DFT results

According to r2SCAN+rVV10, NH adsorbed on β-Si3N4(0001) with 6.0 NH2 and 6.0 NH per nm² (coverage 0.67 per nm², intact) (remark: at best metastable, as a reacted form is lower in r2SCAN+rVV10) has an E_def(surface) of 0.59 eV, an adsorbate deformation energy of 0.01 eV, an adsorbate-slab interaction energy, excluding deformation energies of -1.82 eV, an E_ads,nl (nonlocal dispersion part of the adsorption energy) of -0.12 eV, a ΔZPVE upon adsorption of 0.20 eV and an ω_max of the adsorbate (harmonic) of 3410 cm⁻¹.
According to r2SCAN+rVV10//rev-vdW-DF2, the bond scission step SiH4* → SiH3* + H* on the Co/Si-terminated (100) facet of CoSi at an initial coverage of 8.5 Cl* per nm² (slab area 1.17 × 10⁻¹⁴ cm² per cell) (remark: the same calculation in rev-vdW-DF2 missed its lab check on clean surfaces' barriers; the surface itself rearranges; the energy of spin polarization is rev-vdW-DF2's; the slab's lower magnetic state isn't used) has a reaction barrier measured from the adsorbed reactant of 0.78 eV, a reverse Ea relative to isolated adsorbed products of 0.87 eV and an Ea,app (from the gas-phase reactant) of 0.59 eV.
At the DFT-r2SCAN level, an O atom (bonded to 4 In; 3.23 Å from the defect) at an O vacancy holding one H (charge -1; as H on metal; the missing O was bonded to 3 In and 1 Ga; nearest metals Ga at 1.7 Å, In at 2.4 Å, In at 2.6 Å, In at 2.9 Å and In at 3.4 Å) in amorphous multicomponent oxide with In, Ga and Zn cations in a mole ratio of 3:1:1 (remark: not checked against measurements; a learned potential made the glass; it may ionize in a larger cell; metals trap two of the electrons, and in HSE06 such forms are almost never as stable as charge +1; includes a lasting rearrangement of the glass; without the cell's charged background, about 0.2 eV higher per unit of positive charge; with the core hole its sign may differ) shows an initial-state ΔBE(O 1s) vs. the O mean in the defect-free film of -0.45 eV and a defect-induced initial-state shift in the O 1s binding energy of the same atom of -0.43 eV.
At the DFT-HSE06 level, 1T-PtS2 (monolayer, free-standing), defect: Ti adatom (remark: one charge is never the lowest in HSE06 (negative U); such values missed their lab check) shows a charge-state transition level (2+/1+) referenced to the VBM of 0.51 eV, a charge-state transition level (2+/1+) under the CBM of 2.18 eV and a (+2/+1) charge transition level relative to the vacuum level of -6.50 eV.
According to transition-state theory on rev-vdW-DF2//r2SCAN+rVV10, the reaction O-H* + HfCl4 → O-HfCl3* + HCl at a full inhibitor layer of pivalic acid (bound by tBuCOOH + OH* → C5H9O2* + H2O; 2.8 per nm²) on amorphous SiO2 with 4.1 OH per 100 Å² of surface (cell footprint 1.45 nm², gas pressure set to 10 Pa) (remark: not checked against measurements; one patch of a glass that a learned potential made; the slab has a lower form; with estimated vibrations) has a kB T² d ln k/dT for the reaction from the adsorbed state at 250 °C of 0.55 eV, a log k (base 10, k in s⁻¹) for the surface reaction from the adsorbed state at 250 °C of 7.8, a common logarithm of the rate coefficient for the reverse process (per second) at 250 °C of 11.7 and a log10 γ (γ = reaction probability per collision) at 250 °C of -2.4.
According to rev-vdW-DF2, the reaction SiCl4* → SiCl3* + Cl* on Mo(110) (remark: not checked against measurements) has a reaction energy for separately adsorbed reactants and products of -2.79 eV.
At the DFT (LDA) level, Ca and Ta co-doped wurtzite GaN (25% and 12.5% of cation sites, respectively) (zero pressure, one Ga30Ca12Ta6N48 SQS, single-domain state) (remark: not checked against measurements) shows an e31 piezoelectric coefficient of -0.75 C m⁻², an e15 piezoelectric coefficient of -0.45 C m⁻² and a piezoelectric stress constant e31,f of a clamped thin film of -1.06 C m⁻².
According to binary-encounter-Bethe (BEB) theory on Hartree-Fock orbitals with an ωB97M-V threshold, gaseous Mo(NtBu)(NMe2) (name: (tert-butylimido)(dimethylamido)molybdenum) (remark: not checked against measurements; Hartree-Fock's electronic state may differ from DFT's) has a total electron-impact ionization cross section Q_ion(8 eV) of 0.138 Å², a total electron-impact ionization cross section Q_ion(10 eV) of 0.726 Å², a total electron-impact ionization cross section Q_ion(12 eV) of 1.67 Å², a total electron-impact ionization cross section Q_ion(15 eV) of 3.88 Å², a total electron-impact ionization cross section Q_ion(20 eV) of 9.23 Å² and a total electron-impact ionization cross section Q_ion(30 eV) of 17.1 Å².
At the TASK level, an O vacancy near the interface of SiO2 on polar 4H-SiC surfaces (3.4 Å into the amorphous SiO2 from interface 1, the Si face (0001) of 4H-SiC against SiO2, site bonded to 2 Si) (remark: one site in one model; the same calculation in HSE06 missed its lab check) shows an effective U for charge state +1 of -0.58 eV.
At the optB88-vdW//rev-vdW-DF2 level, the reaction SiH4* + Br* → SiH3* + HBr* on Si-terminated ZrSi2(021) (axes c < a < b) (remark: the same calculation in rev-vdW-DF2 missed its lab check; a lower path, on which other bonds change too, may exist) shows a reaction barrier referenced to the separately adsorbed reactants of 1.86 eV.
According to DFT-r2SCAN, a water interstitial (H2O or 2 OH) in amorphous In-Ga-Zn oxide of atomic ratio In:Ga:Zn = 4:2:3 (charge 0, as two hydroxyls, with O bonded to Zn at 2.12 Å, In at 2.18 Å, In at 2.21 Å, and O bonded to In at 2.19 Å, In at 2.25 Å, In at 2.43 Å) (remark: a learned potential made the glass) has a highest harmonic LVM wavenumber of the defect in a rigid host of 3454 cm⁻¹ and a Bader charge averaged over those O atoms of -1.29 e.
At the rev-vdW-DF2//r2SCAN+rVV10 level, the reaction N-H* + GeCl4 → N-GeCl3* + HCl on a-Si2N2O surface with 1.7 NH2 nm⁻², 3.4 OH nm⁻² and 3.4 NH nm⁻² (1.18 nm² of surface per supercell) (remark: not checked against measurements; its edge-sharing tetrahedra may be unusually reactive; one patch of a glass that a learned potential made; the slab has a lower form) shows an energy of the adsorbed products relative to the separated reactants of -0.28 eV, a reaction energy between isolated reactants and isolated products of 0.11 eV and an energy required to desorb the gaseous product of 0.39 eV.
At the DFT-r2SCAN level, diffusion of the O self-interstitial in bulk corundum Al2O3 (net charge -2 e) (remark: not checked against measurements; no finite-size charge correction) shows an activation barrier for migration of 0.52 eV.
At the DFT-r2SCAN level, interstitial O in beta-gallium(III) oxide in C2/m (most stable configuration of each charge state) (remark: the supercell may bias an open shell's anisotropy; not checked against measurements) shows a biaxial strain coefficient of the formation energy ((001) plane, tensile strain positive) in charge state +1, Fermi energy at the valence-band maximum of -136 meV/% and a strain derivative of the defect formation energy under uniaxial tension along [100], charge state +1, Fermi level at the VBM of -18 meV/%.
According to r2SCAN-D4//ωB97X-D3(BJ), the gas-phase dissociative electron attachment e⁻ + AlMe2(NCO) → AlMe(NCO) + CH3⁻ (remark: not checked against measurements) has a reaction threshold energy from thermochemistry at 0 K of 3.42 eV.
According to optB88-vdW//r2SCAN+rVV10, the reaction MoCl5 → MoCl5* (between the inhibitors) at a full inhibitor layer of ethanol (bound by EtOH → C2H5O* + ½ H2; 6.7 per nm²) on bare (110) face of tungsten (1.48 nm² of surface per supercell) (remark: not checked against measurements; the adsorbed precursor is ionized, so this holds only at about one per cell; the inhibitors move aside, over an unknown barrier; the top may be a constrained point on the way into the layer) has a surface reaction barrier starting from the adsorbed state of 1.75 eV.
At the r2SCAN+rVV10 level, the 180° domain wall on the (21-30) plane in wurtzite ZnO (at +5% biaxial strain transverse to the polar axis, IDB* domain wall, kink-to-kink distance 2½ cells, step carried by the kinks already present) (remark: this method missed its lab check) shows an expansion across the domain wall of 4 pm.
According to r2SCAN with HSE06 band edges, interstitial As in Al7BN8 in Cm (an ordered alloy, in the growth that favours it most, with chemical potentials relative to the elements of 0 eV for As) (remark: a lower state may be missing; not checked against measurements) has an energy of defect formation with the Fermi level at the gap centre of 5.70 eV.
At the ωB97M-V/C-PCM//B3LYP-D4 level, the reaction H2O + Ge(OH)3(OGe(OH)3) → 2 Ge(OH)4 in aqueous solution (undissociated solutes at 1 mol L⁻¹ in pure water, no explicit solvent molecules) (remark: checked against only a few measurements) shows a change in Gibbs energy on reaction at 25 °C of -3.5 kJ/mol.
According to PBE0-D4//rev-vdW-DF2, the sublimation Cu3(C5ClF6N2)3(s) → Cu3(C5ClF6N2)3(g) (C5ClF6N2 has SMILES FC(F)(F)c1n[n-]c(C(F)(F)F)c1Cl) (molecular crystal, space group P-1, 2 formula units per primitive cell, an ordered model of a disordered crystal) (remark: the same calculation in rev-vdW-DF2 missed its lab check on differences between like compounds) has a magnitude of the static lattice energy (vibrations neglected) of 163.1 kJ/mol, an enthalpy of sublimation at 298 K, estimated as the static sublimation energy minus 2RT of 158.1 kJ/mol and a dispersion component (D4) of the static energy of sublimation of 189.5 kJ/mol.
At the DFT-r2SCAN level, the 11 O atoms (those within 4 Å of the defect) at an O vacancy (charge 0; the missing O was bonded to 1 Ga and 2 Zn; nearest metals Zn at 1.3 Å, Ga at 1.8 Å, Zn at 2.8 Å, Ga at 3.0 Å and Zn at 3.1 Å) in amorphous gallium zinc oxide with an atomic Ga:Zn ratio of 2:1 (remark: not checked against measurements; a learned potential made the glass; includes a lasting rearrangement of the glass) shows an average initial-state O 1s BE shift vs. the same atoms in the defect-free cell of 0.01 eV.
According to ωB97M-V//ωB97X-D3(BJ), gaseous RuF(CO)3 (name: tricarbonylfluororuthenium) has a Ru 4d weight in the excess-electron MO of the relaxed anion of 66 %, a C 2p weight in the excess-electron MO of the relaxed anion of 11 %, an O 2p weight in the excess-electron MO of the relaxed anion of 9 %, a C 2s weight in the excess-electron MO of the relaxed anion of 5 % and a √⟨r²⟩ of the excess-electron orbital at the anion's equilibrium structure of 1.6 Å.
According to LAK on r2SCAN geometries, SiGe (F-43m) at a substitutional Tl doping level of 3.7×10²⁰ cm⁻³ (Ge-site dopant fraction x = 1.56%) (ordered alloy, neutral dopants in a periodic supercell, undoped r2SCAN lattice parameters, without SOC) (remark: not checked against measurements) has a conduction band energy at the L point with respect to the CBM in the pristine host of 0.451 eV and a doping-induced change in the conduction valley offset EL − Ec of -0.006 eV.
At the HSE06 at r2SCAN's lattice level, the P–H complex (P_C–H_i) in 4H-silicon carbide in P63mc (4H polytype, charge 0, Cs symmetry, local vibrational mode: the highest of 3, mainly a stretch of Si-H) shows an ω_harm of 2020 cm⁻¹.